With rev-vdW-DF2, we obtain for CF₂/Rh(111), clean surface (molecularly adsorbed at 1.01 per nm²) a closest bonding distance of adsorbate C to surface Rh of 2.03 Å.